1. TiMo3S6Te2 (space group P3m1, No. 156): GGA-PBEsol DOS near E_F (about ±0.4 eV) 0.188 states/eV per atom
2. InGa2AsNSb (space group P1): HSE DOS near E_F (about ±0.4 eV) 0.048 states/eV per atom
3. Y3ScGe4 (space group Cm): AM05 DOS near E_F (about ±0.4 eV) 0.517 states/eV per atom, energy relative to the composition-weighted average of ScGe and YGe in their Cmcm forms 20.34 meV atom⁻¹
4. La2YFe3Si6 (space group C2/m, No. 12): vdW-DF3-opt1 DOS near E_F (about ±0.4 eV) 0.745 states/eV per atom
5. PbNi2Sn2O7 (space group I4/mmm, No. 139), constrained to the BaNi2Sn2O7 lattice: optPBE-vdW DOS near E_F (about ±0.4 eV) 0.110 states/eV per atom, spin polarisation of the electronic states near the Fermi level 6.80 %, largest atomic spin magnetic moment 1.561 μB
6. Si3P4 (space group Fd-3m, No. 227): optB86b-vdW (remark: doubtful) DOS near E_F (about ±0.4 eV) 0.367 states/eV per atom
7. ordered Pd3Te1.5Se0.5 (space group R3, No. 146): TM DOS near E_F (about ±0.4 eV) 0.367 states/eV per atom, energy relative to the composition-weighted average of Pd3Te2 and Pd3Se2 in their R32 forms 0.527 meV atom⁻¹
8. Ta2V4C3N3 (space group P3m1, No. 156): r²SCAN DOS near E_F (about ±0.4 eV) 0.513 states/eV per atom
9. Ti3Ta3C4N2 (space group P4mm, No. 99): HSE DOS near E_F (about ±0.4 eV) 0.277 states/eV per atom
10. Pd4AuSn (space group C2, No. 5): GGA-PBEsol DOS near E_F (about ±0.4 eV) 0.540 states/eV per atom, Voigt–Reuss–Hill shear modulus 46.03 GPa, Young's modulus E in the Hill approximation 127.3 GPa, maximum zone-centre vibrational frequency of the computational cell 194.2 1/cm, Poisson's ratio (Voigt–Reuss–Hill average) 0.382, polycrystalline P-wave velocity 4.307 km s⁻¹
11. yttrium monochloride (space group C2/m, No. 12): HSE12s DOS near E_F (about ±0.4 eV) 1.017 states/eV per atom
12. Zr4Ta4AgAu3 (space group I4mm): LDA DOS near E_F (about ±0.4 eV) 0.831 states/eV per atom
13. ordered Mg0.75Cd0.25B2 (space group P6/mmm, No. 191): r²SCAN DOS near E_F (about ±0.4 eV) 0.200 states/eV per atom, maximum zone-centre vibrational frequency of the computational cell 765.9 1/cm, energy relative to the composition-weighted average of MgB2 and CdB2 in their P6/mmm forms 9.736 meV atom⁻¹
14. Ca3In6Bi2Sb (space group C2/m): LDA DOS near E_F (about ±0.4 eV) 0.427 states/eV per atom, energy relative to the composition-weighted average of CaIn2Bi and CaIn2Sb in their P4/mmm forms 0.507 meV atom⁻¹
15. Ta4Nb4CoRu (space group Cmmm, No. 65): r²SCAN+rVV10 DOS near E_F (about ±0.4 eV) 0.681 states/eV per atom, spin polarisation of the electronic states near the Fermi level 10.12 %, largest atomic spin magnetic moment 1.532 μB, energy relative to the composition-weighted average of Ta2Nb2Ru and Ta2Nb2Co in their I4/mmm forms -14.46 meV atom⁻¹
16. ordered TiMoS0.5Se3.5 (space group P3m1, No. 156): rev-vdW-DF2 DOS near E_F (about ±0.4 eV) 0.307 states/eV per atom